* Hg2 Se1 Te1(11-20) slab [P3m1], 8.9 Å thick film: HSE06 ionization energy 5.65 eV
* ZnS (zinc(II) sulfide), thin film exposing the (10-10) face, thickness ~10 Å, Te replacing the outermost S atoms: r2SCAN ionization energy 4.52 eV
* As1 In2 N1(11-20) slab [P3m1], 7.7 Å thick film: PBEsol ionization energy 4.95 eV
* rhombohedral indium sesquioxide(0001) slab, 7.3 Å thick film: r2SCAN ionization energy 6.73 eV; vs experiment: In2O3 (Ia-3): ionisation energy = 8.15 eV
* zinc blende SnGe(1 1 0) slab, H-terminated 8.8 Å slab: AM05 ionization energy 4.40 eV
* LaYO₃ (lanthanum yttrium oxide) [P3m1], (11-20) surface plane, 5.7 Å thick film: PBEsol ionization energy 3.89 eV
* Al1 In1 Sb2(11-20) slab [R3m], 9.1 Å thick film: HSE06@PBE ionization energy 5.00 eV
* RuCoNiCu [I-4m2], (100) surface, 3.6 Å film: LDA ionization energy 5.07 eV
* PbFBr [P4/nmm], (100) surface, 8.3 Å film: HSE06@PBE ionization energy 7.13 eV
* scheelite lanthanum niobate(0 0 1) slab, 14.7 Å thick film: PBE ionization energy 6.92 eV
* diamond (carbon), (1 1 0) surface plane, H-terminated 8.8 Å slab: rSCAN ionization energy 3.23 eV
* WSeTe [P63mc], sheet, 1 layer: LDA (remark: doubtful) ionization energy 4.72 eV
* Al5P4As [I-4], (100) surface, 17.6 Å film: PBE ionization energy 5.14 eV
* trirutile-type magnesium tantalate(0 0 1) slab, 13.8 Å thick film: HSE06@PBE ionization energy 8.76 eV
* CuPt-ordered GaAlAs₂(11-20) slab, 8.1 Å thick film: PBE ionization energy 5.18 eV
* MgZnBr4 [C2/m], sheet, 3 layers: HSE06@PBE ionization energy 7.94 eV